First-principles data

crystal	symmetry	functional	atomic volume [Å^3/atom]
Cu2MgSiSe3S	No. 8	hybrid DFT (HSE06)	21.4